- amorphous SiO2 surface bearing 4.1 OH groups per nm², reaction O-[C5H15N2Si]* + Hf(NMe2)4 → O-Hf(NMe2)3* + [C5H15N2Si]NMe2 (Hf(NMe2)4 = tetrakis(dimethylamido)hafnium) at a full inhibitor layer of tris(dimethylamino)(methyl)silane (bound by SiMe(NMe2)3 + H* → SiC5H15N2* + C2H7N; 1.4 per nm²), 1.45 nm² slab cell, gas phase at 10 Pa: transition-state theory on ωB97M-V//r²SCAN+rVV10 (remark: not checked against measurements; from a constrained structure, not a true saddle; one patch of a glass that a learned potential made; the slab has a lower form; the true top may be higher; with estimated vibrations) common logarithm of the forward reaction rate coefficient (per second, from the adsorbed state) at 250 °C -4.4
- amorphous HfO2 with 6.7 OH per nm², reaction O-H* + HfCpCl3 → O-Hf(C5H5)Cl2* + HCl (HfCpCl3 = trichloro(cyclopentadienyl)hafnium) at a full inhibitor layer of bis(dimethylamino)dimethylsilane (bound by SiMe2(NMe2)2 + H* → SiC4H12N* + C2H7N; 1.7 per nm²), less one molecule per cell,, 1.19 nm² cell, gas at 10 Pa: transition-state theory on optB88-vdW//r²SCAN+rVV10 (remark: not checked against measurements; from a constrained structure, not a true saddle; one patch of a glass that a learned potential made; with estimated vibrations) common logarithm of the forward reaction rate coefficient (per second, from the adsorbed state) at 250 °C 9.4